Compound	Symmetry	System	Theory	Remark	Electron affinity [eV]
ordered WS₁.₅Te₀.₅	-	isolated sheet	r2SCAN+rVV10	doubtful	4.3
ZrSnO4	C2/c	(001) surface, 7.6 Å film	HISS	-	3.1
Cd2SnSiAs4	I-4	(100) surface, 14.9 Å film	r2SCAN meta-GGA	-	3.9
Sn₃Ba₂O₈	C2/m	(110) face, 5.7 Å thick film	optPBE-vdW	-	3.0
Rb₃OI	P6₃/mmc	(11-20) face, 7.7 Å thick film	DFT (PBEsol)	-	1.2
WBaN₃	C2/m	(010) face, 3.9 Å thick film	r2SCAN+D3(BJ)+SOC	-	1.8
CaBa₂TeO₆	Fm-3m	(110) face, 8.9 Å thick film	DFT (PBEsol)	-	3.1
ordered Mg₀.₄Cd₀.₆Te	I-4m2	(100) face, 9.2 Å thick film	HSE06 hybrid DFT	-	3.4
NaBeP	P63/mmc	(11-20) surface, 9.2 Å film	HSE06 hybrid DFT	-	2.7
KRbSe₅	Cm	(010) face, 16.8 Å thick film	r2SCAN+D3(BJ)	-	3.5
AuSrSbTe₃	P2₁/m	(010) face, 11.0 Å thick film	mTASK	-	3.2
SnPb₃MgS₅	R3m	(11-20) face, 8.1 Å thick film	DFT (PBEsol)	doubtful: the cells may differ in a second way, such as a distortion that only some of them made, so their differences needn't come from the stated change	3.3